amorphous phase of InGaZnO₄ (3 K/ps quench), nearest metal to an H on metal at an O vacancy holding one H (charge -1; with two electrons trapped on metals)
functional: LAK ΔSCF on r2SCAN geometries
remark: not checked against measurements; a learned potential made the glass; most sites may ionize in a larger cell; some sites include a lasting rearrangement of the glass; most sites are probably less stable than at charge +1
scatter (1σ) of the core-level Ga 2p binding-energy shift (over 7 sites where that is Ga): 0.29 eV

amorphous indium gallium zinc oxide with an atomic ratio of In:Ga:Zn = 10:1:1, nearest metal to an H on metal at an O vacancy holding one H (charge +1)
functional: r2SCAN ΔSCF
remark: not checked against measurements; a learned potential made the glass; some sites aren't minima in HSE06
scatter (1σ) of the core-level Ga 2p binding-energy shift (over 6 sites where that is Ga): 0.28 eV

amorphous indium gallium zinc oxide with an atomic ratio of In:Ga:Zn = 1:3:6, metal atom (of those within 4 Å) whose 1s level changes most at interstitial H (charge +1)
functional: r2SCAN ΔSCF
remark: not checked against measurements; a learned potential made the glass; some sites include a lasting rearrangement of the glass
scatter (1σ) of the core-level Ga 2p binding-energy shift (over 6 sites where that is Ga): 0.19 eV

amorphous Ga-Zn oxide (Ga:Zn = 1:1), metal with a share of the trapped electrons at interstitial H (charge -1; with two electrons trapped on metals)
functional: LAK ΔSCF on r2SCAN geometries
remark: not checked against measurements; a learned potential made the glass; some sites may ionize in a larger cell; most sites include a lasting rearrangement of the glass
scatter (1σ) of the core-level Ga 2p binding-energy shift (over 38 sites where that is Ga): 0.27 eV
scatter (1σ) of the core-level Zn 2p binding-energy shift (over 27 sites where that is Zn): 0.39 eV

amorphous In-Ga oxide (In:Ga = 1:2), nearest metal to an H on metal at an O vacancy holding two H (charge +2)
functional: r2SCAN ΔSCF
remark: not checked against measurements; a learned potential made the glass; some sites aren't minima in HSE06; some sites include a lasting rearrangement of the glass
scatter (1σ) of the core-level Ga 2p binding-energy shift (over 8 sites where that is Ga): 0.21 eV